## CaNiZn (Pnma)
DFT (r2SCAN) results
density of states at the Fermi level: 0.44 per eV per atom